First-principles data

According to DFT (r2SCAN), gallium tantalate in I41md, No. 109 has a shear elastic modulus of 109 GPa and an elastic modulus of 283 GPa. At the DFT (r2SCAN) level, Mg3Pd20Si6 in Fm-3m, No. 225 shows a shear elastic modulus of 48 GPa and an elastic modulus of 130 GPa. According to DFT (r2SCAN), SrLa2Cu2O7 in I4/mmm, No. 139 has a volume of 13 Å³ per atom. According to DFT (r2SCAN), Pd30Zn4As in Amm2, No. 38 (remark: the magnetic order is undecided) has a magnetic moment per atom of 0.1 μB per atom. At the hybrid DFT (HSE06) level, Li3In17N18 in Pm, No. 6 shows a calculated direct gap E_g^dir of 0.81 eV. At the r²SCANh level, scheelite-type barium tungstate shows a calculated bandgap of 6.2 eV. At the hybrid DFT (HSE06) level, Hg36O35(O3) in P1, No. 1 shows a calculated bandgap of 2.9 eV. At the DFT (r2SCAN) level, the (10-1) facet of Al15Ti8IrO40 in Pm, No. 6 shows a surface energy per unit area of 1.1 J/m^2. According to r²SCAN+rVV10, the (1-20) facet of LiGdHg16Be2Se20 in P1, No. 1 has a surface energy per unit area of 0.4 J/m^2. At the DFT (r2SCAN) level, Mg2Sc2Zr6C3N7 in Pmmm, No. 47 shows a volume of 12 Å³ per atom. According to DFT (r2SCAN), Zr15WN16 in Cmmm, No. 65 has a B_0 of 266 GPa. At the r²SCAN+rVV10 level, KHf12B16Bi7 in R3m, No. 160 shows a shear elastic modulus of 46 GPa and an elastic modulus of 112 GPa. According to G0W0 from r²SCAN, aluminum arsenate in I41md, No. 109 has a calculated G0W0 band gap of 3.80 eV. At the r²SCAN+rVV10 level, ordered In0.25Ga0.75As in P-43m, No. 215 shows a volume of 24 Å³ per atom. At the DFT (r2SCAN) level, the (301) surface of Mo2FeB2 in P4/mbm shows a vacuum work function of 4.6 eV. According to DFT (r2SCAN), Mn2Fe3AlB4 in Pmmm, No. 47 has a B_0 of 224 GPa.